crystal & space group & case & theory & remark & result \\
\hline
tetragonal ScAg₄ & No. 87 & cell and coordinates from the r²SCAN meta-GGA & HSE06 + Boltzmann transport with a constant mean free path & the same calculation in r2SCAN missed its lab check; a component's sign depends on the scattering that is assumed & ordinary RH at 295 K (H ∥ a, low-field limit, negative if electron-like) 3.28 ×10⁻¹⁰ m³/C; low-field ordinary Hall coefficient RH at 295 K for B ∥ c 0.872 ×10⁻¹⁰ m³/C; orientationally averaged weak-field ordinary Hall coefficient at 295 K 2.48 ×10⁻¹⁰ m³/C \\
hcp lead & - & cell and coordinates from the r²SCAN meta-GGA & r²SCAN + spin-orbit coupling + Boltzmann transport with a constant mean free path & the same calculation in r2SCAN missed its lab check; a component's sign depends on the scattering that is assumed & ordinary RH at 295 K (H ∥ a, low-field limit, negative if electron-like) 0.388 ×10⁻¹⁰ m³/C; low-field ordinary Hall coefficient RH at 295 K for B ∥ c 0.725 ×10⁻¹⁰ m³/C; orientationally averaged weak-field ordinary Hall coefficient at 295 K 0.500 ×10⁻¹⁰ m³/C \\
MoB & I41/amd & r2SCAN structure & PBEsol + Boltzmann transport with a constant relaxation time & the same calculation in r2SCAN missed its lab check on Hall coefficients for a constant mean free path & ordinary RH at 295 K (H ∥ a, low-field limit, negative if electron-like) -1.23 ×10⁻¹⁰ m³/C; low-field ordinary Hall coefficient RH at 295 K for B ∥ c -0.373 ×10⁻¹⁰ m³/C; orientationally averaged weak-field ordinary Hall coefficient at 295 K -0.945 ×10⁻¹⁰ m³/C \\
orthorhombic SrNiIn₄ & No. 63 & at the r2SCAN equilibrium geometry, lattice constants ordered a < c < b & r²SCAN + spin-orbit coupling + Boltzmann transport with a constant mean free path & the same calculation in r2SCAN missed its lab check & ordinary RH at 295 K (H ∥ a, low-field limit, negative if electron-like) -1.61 ×10⁻¹⁰ m³/C; ordinary Hall coefficient R0 at 295 K in a weak field parallel to b (negative for electron-like carriers) 0.019 ×10⁻¹⁰ m³/C; low-field ordinary Hall coefficient RH at 295 K for B ∥ c 2.10 ×10⁻¹⁰ m³/C; orientationally averaged weak-field ordinary Hall coefficient at 295 K 0.172 ×10⁻¹⁰ m³/C \\
orthorhombic LaRhIn₂ & No. 63 & at the r2SCAN equilibrium geometry, lattice constants ordered a < c < b & HSE06 + Boltzmann transport with a constant relaxation time & the same calculation in r2SCAN missed its lab check on Hall coefficients for a constant mean free path & ordinary RH at 295 K (H ∥ a, low-field limit, negative if electron-like) -1.30 ×10⁻¹⁰ m³/C; ordinary Hall coefficient R0 at 295 K in a weak field parallel to b (negative for electron-like carriers) 7.81 ×10⁻¹⁰ m³/C; low-field ordinary Hall coefficient RH at 295 K for B ∥ c 1.51 ×10⁻¹⁰ m³/C; orientationally averaged weak-field ordinary Hall coefficient at 295 K 2.68 ×10⁻¹⁰ m³/C \\
tetragonal tetraberyllium boride & No. 129 & cell and coordinates from the r²SCAN meta-GGA & PBEsol + Boltzmann transport with a constant relaxation time & the same calculation in r2SCAN missed its lab check on Hall coefficients for a constant mean free path; so anisotropic that a polycrystal's value can lie far from the mean & ordinary RH at 295 K (H ∥ a, low-field limit, negative if electron-like) 0.592 ×10⁻¹⁰ m³/C; low-field ordinary Hall coefficient RH at 295 K for B ∥ c -1.07 ×10⁻¹⁰ m³/C; orientationally averaged weak-field ordinary Hall coefficient at 295 K 0.039 ×10⁻¹⁰ m³/C \\
cubic PtSbSe & No. 198 & cell and coordinates from the r²SCAN meta-GGA & HSE06 + Boltzmann transport with a constant relaxation time & the same calculation in r2SCAN missed its lab check on Hall coefficients for a constant mean free path; the mean Hall coefficient's sign depends on the scattering that is assumed & 295 K ordinary Hall coeff. (low field, − for electrons, + for holes) -6.45 ×10⁻¹⁰ m³/C \\
potarite (PdHg) & - & - & r²SCAN + Boltzmann transport with electron-phonon scattering & this method missed its lab check on Hall coefficients for a constant mean free path & ordinary RH at 295 K (H ∥ a, low-field limit, negative if electron-like) -0.757 ×10⁻¹⁰ m³/C; low-field ordinary Hall coefficient RH at 295 K for B ∥ c 0.488 ×10⁻¹⁰ m³/C; orientationally averaged weak-field ordinary Hall coefficient at 295 K -0.342 ×10⁻¹⁰ m³/C; 295 K Hall mobility calculated from directional means (phonon scattering only) 8.1 cm2/V·s \\
A15 Nb3Pt & Pm-3n & r2SCAN structure & HSE06 + Boltzmann transport with a constant relaxation time & the same calculation in r2SCAN missed its lab check on Hall coefficients for a constant mean free path; the lattice has imaginary phonons at 295 K in one or more functionals; the mean Hall coefficient's sign depends on the scattering that is assumed & 295 K ordinary Hall coeff. (low field, − for electrons, + for holes) 3.88 ×10⁻¹⁰ m³/C \\
Sc3Ni4Si4 & Immm & r2SCAN structure, axes a < b < c & LAK + Boltzmann transport with a constant mean free path & the same calculation in r2SCAN missed its lab check; a component's sign depends on the scattering that is assumed & ordinary RH at 295 K (H ∥ a, low-field limit, negative if electron-like) 6.40 ×10⁻¹⁰ m³/C; ordinary Hall coefficient R0 at 295 K in a weak field parallel to b (negative for electron-like carriers) 4.40 ×10⁻¹⁰ m³/C; low-field ordinary Hall coefficient RH at 295 K for B ∥ c -2.55 ×10⁻¹⁰ m³/C; orientationally averaged weak-field ordinary Hall coefficient at 295 K 2.75 ×10⁻¹⁰ m³/C \\
B2 ZrRu & - & cell and coordinates from the r²SCAN meta-GGA & r²SCAN + spin-orbit coupling + Boltzmann transport with a constant mean free path & the same calculation in r2SCAN missed its lab check & 295 K ordinary Hall coeff. (low field, − for electrons, + for holes) 2.66 ×10⁻¹⁰ m³/C \\
tetragonal HfCuSi₂ & No. 129 & cell and coordinates from the r²SCAN meta-GGA & HSE06 + Boltzmann transport with a constant relaxation time & the same calculation in r2SCAN missed its lab check on Hall coefficients for a constant mean free path & ordinary RH at 295 K (H ∥ a, low-field limit, negative if electron-like) 4.35 ×10⁻¹⁰ m³/C; low-field ordinary Hall coefficient RH at 295 K for B ∥ c 0.769 ×10⁻¹⁰ m³/C; orientationally averaged weak-field ordinary Hall coefficient at 295 K 3.16 ×10⁻¹⁰ m³/C \\
Nb5Te4 & I4/m & r2SCAN structure & LAK + Boltzmann transport with a constant mean free path & the same calculation in r2SCAN missed its lab check; the mean Hall coefficient's sign depends on the scattering that is assumed & ordinary RH at 295 K (H ∥ a, low-field limit, negative if electron-like) 0.124 ×10⁻¹⁰ m³/C; low-field ordinary Hall coefficient RH at 295 K for B ∥ c 0.014 ×10⁻¹⁰ m³/C; orientationally averaged weak-field ordinary Hall coefficient at 295 K 0.088 ×10⁻¹⁰ m³/C \\
Bi2Ta3S6 & P63/mcm & r2SCAN structure & LAK + Boltzmann transport with a constant mean free path & the same calculation in r2SCAN missed its lab check & ordinary RH at 295 K (H ∥ a, low-field limit, negative if electron-like) 9.18 ×10⁻¹⁰ m³/C; low-field ordinary Hall coefficient RH at 295 K for B ∥ c 27.2 ×10⁻¹⁰ m³/C; orientationally averaged weak-field ordinary Hall coefficient at 295 K 15.2 ×10⁻¹⁰ m³/C \\
Nb5Ga3 & I4/mcm & r2SCAN structure & r²SCAN + spin-orbit coupling + Boltzmann transport with a constant relaxation time & the same calculation in r2SCAN missed its lab check on Hall coefficients for a constant mean free path; a component's sign depends on the scattering that is assumed; may not be converged; so anisotropic that a polycrystal's value can lie far from the mean & ordinary RH at 295 K (H ∥ a, low-field limit, negative if electron-like) 3.68 ×10⁻¹⁰ m³/C; low-field ordinary Hall coefficient RH at 295 K for B ∥ c 0.623 ×10⁻¹⁰ m³/C; orientationally averaged weak-field ordinary Hall coefficient at 295 K 2.66 ×10⁻¹⁰ m³/C \\
La2Ni2I & P-6m2 & r2SCAN structure & LAK + Boltzmann transport with a constant mean free path & the same calculation in r2SCAN missed its lab check; without dispersion, so weakly bound layers or chains may lie too far apart; the mean Hall coefficient's sign depends on the scattering that is assumed; so anisotropic that a polycrystal's value can lie far from the mean & ordinary RH at 295 K (H ∥ a, low-field limit, negative if electron-like) -4.25 ×10⁻¹⁰ m³/C; low-field ordinary Hall coefficient RH at 295 K for B ∥ c 6.76 ×10⁻¹⁰ m³/C; orientationally averaged weak-field ordinary Hall coefficient at 295 K -0.579 ×10⁻¹⁰ m³/C \\
orthorhombic LuCoC₂ & No. 38 & r²SCAN geometry, a < b < c setting & HSE06 + Boltzmann transport with a constant relaxation time & the same calculation in r2SCAN missed its lab check on Hall coefficients for a constant mean free path; a component's sign depends on the scattering that is assumed; so anisotropic that a polycrystal's value can lie far from the mean & ordinary RH at 295 K (H ∥ a, low-field limit, negative if electron-like) 8.62 ×10⁻¹⁰ m³/C; ordinary Hall coefficient R0 at 295 K in a weak field parallel to b (negative for electron-like carriers) 2.94 ×10⁻¹⁰ m³/C; low-field ordinary Hall coefficient RH at 295 K for B ∥ c -10.1 ×10⁻¹⁰ m³/C; orientationally averaged weak-field ordinary Hall coefficient at 295 K 0.494 ×10⁻¹⁰ m³/C \\
hexagonal Zr₅Sb₃Se & No. 193 & cell and coordinates from the r²SCAN meta-GGA & r²SCAN + spin-orbit coupling + Boltzmann transport with a constant relaxation time & the same calculation in r2SCAN missed its lab check on Hall coefficients for a constant mean free path & ordinary RH at 295 K (H ∥ a, low-field limit, negative if electron-like) 1.90 ×10⁻¹⁰ m³/C; low-field ordinary Hall coefficient RH at 295 K for B ∥ c 10.5 ×10⁻¹⁰ m³/C; orientationally averaged weak-field ordinary Hall coefficient at 295 K 4.78 ×10⁻¹⁰ m³/C \\
Li2ZnSi & P63/mmc & r2SCAN structure & r²SCAN + Boltzmann transport with a constant mean free path & this method missed its lab check; the bands' parts of the mean Hall coefficient nearly cancel, so unequal scattering could change even its sign; so anisotropic that a polycrystal's value can lie far from the mean & ordinary RH at 295 K (H ∥ a, low-field limit, negative if electron-like) -20.8 ×10⁻¹⁰ m³/C; low-field ordinary Hall coefficient RH at 295 K for B ∥ c 21.8 ×10⁻¹⁰ m³/C; orientationally averaged weak-field ordinary Hall coefficient at 295 K -6.58 ×10⁻¹⁰ m³/C \\
D022 Al3Nb & I4/mmm & r2SCAN structure & r²SCAN + spin-orbit coupling + Boltzmann transport with a constant mean free path & the same calculation in r2SCAN missed its lab check; the mean Hall coefficient's sign depends on the scattering that is assumed & ordinary RH at 295 K (H ∥ a, low-field limit, negative if electron-like) -6.17 ×10⁻¹⁰ m³/C; low-field ordinary Hall coefficient RH at 295 K for B ∥ c 84.6 ×10⁻¹⁰ m³/C; orientationally averaged weak-field ordinary Hall coefficient at 295 K 24.1 ×10⁻¹⁰ m³/C \\
orthorhombic Sr₃Al₂Si₂ & No. 71 & r²SCAN geometry, a < b < c setting & PBEsol + Boltzmann transport with a constant relaxation time & the same calculation in r2SCAN missed its lab check on Hall coefficients for a constant mean free path; a component's sign depends on the scattering that is assumed; so anisotropic that a polycrystal's value can lie far from the mean & ordinary RH at 295 K (H ∥ a, low-field limit, negative if electron-like) 4.07 ×10⁻¹⁰ m³/C; ordinary Hall coefficient R0 at 295 K in a weak field parallel to b (negative for electron-like carriers) -3.39 ×10⁻¹⁰ m³/C; low-field ordinary Hall coefficient RH at 295 K for B ∥ c 4.85 ×10⁻¹⁰ m³/C; orientationally averaged weak-field ordinary Hall coefficient at 295 K 1.84 ×10⁻¹⁰ m³/C \\
tetragonal Nb₅Cu₄Si₄ & No. 87 & cell and coordinates from the r²SCAN meta-GGA & HSE06 + Boltzmann transport with a constant mean free path & the same calculation in r2SCAN missed its lab check & ordinary RH at 295 K (H ∥ a, low-field limit, negative if electron-like) 3.08 ×10⁻¹⁰ m³/C; low-field ordinary Hall coefficient RH at 295 K for B ∥ c -7.26 ×10⁻¹⁰ m³/C; orientationally averaged weak-field ordinary Hall coefficient at 295 K -0.364 ×10⁻¹⁰ m³/C \\
cubic LiCu₂Ge & No. 225 & cell and coordinates from the r²SCAN meta-GGA & PBEsol + Boltzmann transport with a constant relaxation time & the same calculation in r2SCAN missed its lab check on Hall coefficients for a constant mean free path & 295 K ordinary Hall coeff. (low field, − for electrons, + for holes) 1.32 ×10⁻¹⁰ m³/C \\
orthorhombic Pd₂Sb & No. 36 & at the r2SCAN equilibrium geometry, lattice constants ordered a < c < b & HSE06 + Boltzmann transport with a constant mean free path & the same calculation in r2SCAN missed its lab check; a component's sign depends on the scattering that is assumed & ordinary RH at 295 K (H ∥ a, low-field limit, negative if electron-like) -13.4 ×10⁻¹⁰ m³/C; ordinary Hall coefficient R0 at 295 K in a weak field parallel to b (negative for electron-like carriers) 5.12 ×10⁻¹⁰ m³/C; low-field ordinary Hall coefficient RH at 295 K for B ∥ c 0.135 ×10⁻¹⁰ m³/C; orientationally averaged weak-field ordinary Hall coefficient at 295 K -2.71 ×10⁻¹⁰ m³/C \\
filled skutterudite LaRu₄Sb₁₂ & - & cell and coordinates from the r²SCAN meta-GGA & PBEsol + Boltzmann transport with a constant relaxation time & the same calculation in r2SCAN missed its lab check on Hall coefficients for a constant mean free path & 295 K ordinary Hall coeff. (low field, − for electrons, + for holes) 23.4 ×10⁻¹⁰ m³/C \\
cubic ZrRu₃C & No. 221 & cell and coordinates from the r²SCAN meta-GGA & HSE06 + Boltzmann transport with a constant relaxation time & the same calculation in r2SCAN missed its lab check on Hall coefficients for a constant mean free path; the mean Hall coefficient's sign depends on the scattering that is assumed & 295 K ordinary Hall coeff. (low field, − for electrons, + for holes) 1.91 ×10⁻¹⁰ m³/C \\
orthorhombic gallium & No. 63 & cell edges ordered a < c < b & r²SCAN + Boltzmann transport with electron-phonon scattering & this method missed its lab check on Hall coefficients for a constant mean free path; the lattice has imaginary phonons at 295 K in one or more functionals & ordinary RH at 295 K (H ∥ a, low-field limit, negative if electron-like) -0.179 ×10⁻¹⁰ m³/C; ordinary Hall coefficient R0 at 295 K in a weak field parallel to b (negative for electron-like carriers) -0.028 ×10⁻¹⁰ m³/C; low-field ordinary Hall coefficient RH at 295 K for B ∥ c -0.130 ×10⁻¹⁰ m³/C; orientationally averaged weak-field ordinary Hall coefficient at 295 K -0.112 ×10⁻¹⁰ m³/C; 295 K Hall mobility calculated from directional means (phonon scattering only) 1.2 cm2/V·s \\
RuSn2 & I4/mcm & - & r²SCAN + Boltzmann transport with electron-phonon scattering & this method missed its lab check on Hall coefficients for a constant mean free path & ordinary RH at 295 K (H ∥ a, low-field limit, negative if electron-like) 1.30 ×10⁻¹⁰ m³/C; low-field ordinary Hall coefficient RH at 295 K for B ∥ c -0.279 ×10⁻¹⁰ m³/C; orientationally averaged weak-field ordinary Hall coefficient at 295 K 0.773 ×10⁻¹⁰ m³/C; 295 K Hall mobility calculated from directional means (phonon scattering only) 3.6 cm2/V·s \\
monoclinic osmium disilicide & No. 12 & r2SCAN-optimized geometry with lattice parameters b < c < a & r²SCAN + spin-orbit coupling + Boltzmann transport with a constant mean free path & the same calculation in r2SCAN missed its lab check; it has a gap, or nearly one, in some functional, so may be no metal; a component's sign depends on the scattering that is assumed; so anisotropic that a polycrystal's value can lie far from the mean & orientationally averaged weak-field ordinary Hall coefficient at 295 K -5.76 ×10⁻¹⁰ m³/C \\
hexagonal LaRhIn & No. 189 & cell and coordinates from the r²SCAN meta-GGA & HSE06 + Boltzmann transport with a constant relaxation time & the same calculation in r2SCAN missed its lab check on Hall coefficients for a constant mean free path; a component's sign depends on the scattering that is assumed & ordinary RH at 295 K (H ∥ a, low-field limit, negative if electron-like) -3.00 ×10⁻¹⁰ m³/C; low-field ordinary Hall coefficient RH at 295 K for B ∥ c -6.71 ×10⁻¹⁰ m³/C; orientationally averaged weak-field ordinary Hall coefficient at 295 K -4.24 ×10⁻¹⁰ m³/C \\
SrNi2P4 & Fddd & r2SCAN structure, axes a < b < c & r²SCAN + Boltzmann transport with a constant mean free path & this method missed its lab check; the bands' parts of the mean Hall coefficient nearly cancel, so unequal scattering could change even its sign & ordinary RH at 295 K (H ∥ a, low-field limit, negative if electron-like) 0.594 ×10⁻¹⁰ m³/C; ordinary Hall coefficient R0 at 295 K in a weak field parallel to b (negative for electron-like carriers) -4.00 ×10⁻¹⁰ m³/C; low-field ordinary Hall coefficient RH at 295 K for B ∥ c 0.431 ×10⁻¹⁰ m³/C; orientationally averaged weak-field ordinary Hall coefficient at 295 K -0.993 ×10⁻¹⁰ m³/C \\
SrAu2 & Imma & r2SCAN structure, axes a < b < c & PBEsol + Boltzmann transport with a constant mean free path & the same calculation in r2SCAN missed its lab check & ordinary RH at 295 K (H ∥ a, low-field limit, negative if electron-like) -3.90 ×10⁻¹⁰ m³/C; ordinary Hall coefficient R0 at 295 K in a weak field parallel to b (negative for electron-like carriers) -2.00 ×10⁻¹⁰ m³/C; low-field ordinary Hall coefficient RH at 295 K for B ∥ c -3.61 ×10⁻¹⁰ m³/C; orientationally averaged weak-field ordinary Hall coefficient at 295 K -3.17 ×10⁻¹⁰ m³/C \\